Calculations on an N dangling bond (backed by two Ga and one Al) with added H near the interface of Si3N4 on the polar faces of Al0.25Ga0.75N (1.0 Å into the Al0.25Ga0.75N from interface 2, the N face, (000-1), of Al0.25Ga0.75N against Si3N4) with HSE (remark: one site in one model; shallow levels aren't counted; a lower structure may be missing; a form with H as a separate proton is probably lower) yield a stable charge across the gap of Al0.25Ga0.75N of 0.00 e.